Calculated properties

Compound  Symmetry  System  Theory  Remark  Result
rhombohedral Bi2SbTe  R-3m, No. 166  -  MS0  -  calculated band gap 0.00 eV
Mg2CuGaSe4  I-42m  I substituting for Se, 1 in 20  optPBE-vdW  doubtful: the moment doesn't fit the electron count, so bands are partly filled on this k-mesh  calculated largest energy gap near the Fermi level 0.687 eV; calculated ε(lowest unoccupied) − ε(highest occupied) 0.000 eV
La4Pt3Ni  Pmm2  Pd substituting for Ni, 1 in 4  rMS-RPBEl  doubtful: it includes the strain energy of another functional's geometry  substitution energy -1.10 eV
Ga3P2As  P63mc  Hg substituting for Ga (next to 1 As and 3 P), 1 in 24  DFT-LDA  doubtful  M_tot per cell 0.000 μ_B; maximum atom-resolved spin moment 0.000 μ_B
CsRbTe3  Cmc21  (110) surface, 13.7 Å film  r2SCAN+SOC  doubtful: it includes the strain energy of another functional's geometry  surface energy 0.16 J m-2
trigonal Sc3Cu3SiGe2  P31m, No. 157  substitutional platinum on the copper site, site fraction 1/9  r2SCAN+SOC  doubtful: it includes the strain energy of another functional's geometry  substitution energy -1.28 eV
B4PAs2Sb  R3m  -  r2SCAN+rVV10  -  V/N 14.2 Å³ per atom
A15 Nb3Ir  -  substitutional antimony on the iridium site, site fraction 1/8  DFT (PBEsol)  -  mean density of states in a window of roughly ±0.4 eV centred on EF 0.800 states/eV per atom
tetragonal In4SbTe3  I4/mmm, No. 139  -  r2SCAN+D3(BJ)-ATM+SOC  -  mean density of states in a window of roughly ±0.4 eV centred on EF 0.340 states/eV per atom
tetragonal InAlBi2  I-42d, No. 122  -  vdW-DF3-opt1  -  calculated band gap 0.00 eV
Mg2Rh  -  (110) film, about 11 Å thick, with Ti for the outermost Mg  r2SCAN meta-GGA  -  electron work function 4.35 eV
trigonal Sn3Sb2Se6  P-31m, No. 162  substitutional aluminum on the tin site (site 2 of 2), site fraction 1/9  r2SCAN meta-GGA  doubtful  mean density of states in a window of roughly ±0.4 eV centred on EF 0.252 states/eV per atom